Computed values

[r²SCAN] tetragonal Sc2HfZrO (space group P4/mmm): number of electrons in occupied 3d states per Sc atom = 1.8, occupied Sc 3d band centre relative to EF = -1.58 eV, number of electrons in occupied 5d states per Hf atom = 3.0, occupied Hf 5d band centre relative to EF = -1.02 eV, number of electrons in occupied 4d states per Zr atom = 3.2, occupied Zr 4d band centre relative to EF = -1.31 eV
[r²SCAN shifted to the HSE06 gap+SOC] monoclinic BaPb2SnBr8 (space group P2/m): zero-frequency electronic refractive index = 2.14, ε∞ = 4.60, refractive index n (λ = 589 nm) = 2.30, zero-frequency electronic birefringence Δn(0) = 0.050, refractive-index anisotropy at 589 nm = 0.049, direct absorption edge (α = 1 μm⁻¹) = 2.71 eV
[r²SCAN] hexagonal HfFeSb (space group P-62m): Fe spin moment magnitude (with SOC) = 2.37 μB
[r²SCAN] orthorhombic YbAuCd (space group Pnma): real part of the dielectric constant at a wavelength of 633 nm = -11, imaginary part of the dielectric function at 633 nm = 15
[r²SCAN] monoclinic Ca2MnSi2 (space group C2/m): electronic DOS at the Fermi energy = 0.29 per eV per atom
[r²SCAN] RhPt2Au (space group P4/mmm): abs. cross section per particle volume (small sphere in water, 400–700 nm) = 12 μm²/μm³, abs. cross section per particle volume (small sphere in water, 700–1350 nm) = 2.6 μm²/μm³
[r²SCAN+rVV10] triclinic Ag2PdAuCl8 (space group P-1): mean atomic volume = 23 Å^3/atom
[r²SCAN shifted to the HSE06 gap] MgCuAs (space group Pnma): refractive index at 589 nm for light polarized along a = 4.83, b-axis refractive index at 589 nm = 4.31, RI at 589 nm (along c) = 5.02
[r²SCAN] Sr3Ni4Al2 (space group C2/m): unscreened Drude ħω_p = 3.56 eV, lowest unscreened intraband plasma energy over electric-field directions = 1.85 eV, lowest bulk plasmon energy = 11.09 eV, LSPR quality factor −ε′/ε″ (λ = 633 nm) = 0.33, solar absorptance at zero transmittance = 41 %, luminous transmittance T_lum for a 10 nm thin film = 37 %
[r²SCAN] Nb4ZnC2As (space group P-6m2): mean Bader charge on niobium atoms = 1.38 e, mean Bader charge on zinc atoms = -0.66 e, mean Bader charge on carbon atoms = -1.88 e, mean Bader charge on arsenic atoms = -1.11 e
[r²SCAN] monoclinic sodium zinc orthosilicate (space group Pc): energy separation between the two highest valence bands = 0.00 eV
[r²SCAN+rVV10 shifted to the HSE06 gap] orthorhombic Ba5Sb4 (space group Cmce): calculated absorption onset relative to the band gap = 0.47 eV, direct absorption edge (α = 10 μm⁻¹) = 1.70 eV, 589 nm absorption coefficient due to k-conserving transitions = 19 per μm, theoretical maximum power conversion efficiency of a 0.5 μm thick solar cell from direct absorption = 16.5 %